Cd$_{2}$SeTe (P3m1), (0001) in-plane biaxial strain of +1.6% by DFT-HSE06 → calculated band gap E$_{g}$ 1.2 eV
BaFe2S4 (P6322) by DFT (LDA) → calculated band gap E$_{g}$ 0.3 eV